First-principles data

[ωB97M-V/SMD//B3LYP-D4] the aqueous cleavage of the Si-Si bond of Si(OH)3-SiH3 (a cluster model of silicon) by H3PO4, 3 further explicit waters, etchant at 1 mol/L, associative path (remark: this method missed its lab check): E_elec rel. to isolated reactants (INT, adduct) = -19.0 kJ/mol
[PBE0-D3(BJ) on r²SCAN+rVV10 geometries] SiOₓ glass (x = 1.5, simulated as Si44O66), reaction Si-O + H2 → Si-H + H-O of one molecule with one Si-O bond, one typical 1.63 Å bond, attacked Si coordination: 3 O + 1 Si, leaving O coordination: 2 Si, angle at leaving O: 146° (remark: the same calculation in r2SCAN+rVV10 missed its lab check on reaction energies; the glass is a bond-switching model): reaction energy relative to the gas-phase molecule and the pristine glass (negative = exothermic) = 1.58 eV
[PBEsol on HSE06 geometries] monoclinic ZrO2 in P21/c, C on O's site next to Sr on Zr's site, charge -1, spin 1/2, on the O site with 3 Zr at a mean 2.09 Å, about C1 symmetry, nucleus: Zr with 6 O at 2.04 to 2.32 Å and 1 C at 2.27 Å, 2.27 Å from the atom with the most spin (remark: the sign means little, as η is near 1): quadrupolar coupling constant of ⁹¹Zr = 29.2 MHz
[LAK on r²SCAN geometries] amorphous In-Ga-Zn oxide (In:Ga:Zn = 1:1:4), O atom (bonded to 1 In, 1 Ga and 2 Zn at 1.90 to 2.17 Å), defect-free, quenched sample 6 (remark: such values missed their lab check; a learned potential made the glass): C_Q(¹⁷O) = 3.43 MHz